Calculations on a single aluminum vacancy near the interface of fully strained Al0.5Ga0.5N on (0001)-oriented GaN (3.5 Å into the Al0.5Ga0.5N from interface 2, the N face, (000-1), of GaN against Al0.5Ga0.5N, at a site bonded to 4 N) with HSE06 (remark: one site in one model) yield a net magnetic moment (spin only) in charge state -1 of 2 μB, a shortest N-N distance across the vacancy in charge state -1 of 3.43 Å and a maximum Hirshfeld spin moment on a single atom (N), charge state -1 of 0.73 μB.